[HSE06-D3(BJ)//r²SCAN+rVV10] a-SiO2 (4.1 OH/nm²), reaction O-H* + MoCl5 → O-MoCl4* + HCl at a full inhibitor layer of ethanol (bound by EtOH + OH* → C2H5O* + H2O; 3.4 per nm²), slab cell with a surface area of 1.45 nm² (remark: not checked against measurements; one patch of a glass that a learned potential made; the slab has a lower form): transition-state energy (relative to the separated reactants) = 1.21 eV, activation barrier (from the adsorbed state) = 2.03 eV, shift of the transition-state energy by the inhibitor (inhibited less uninhibited surface, each at its best site) = 1.72 eV